DFT results

| compound | space group | functional | result |
|---|---|---|---|
| Sc$_2$MgTl | Fm$\bar{3}$m, no. 225 | PBEsol | computed band gap 0.00 eV |
| WAl$_3$B$_8$ | P6/mmm, no. 191 | r2SCAN | density 5.70 g/cm³; states at Fermi level 0.19 per eV per atom |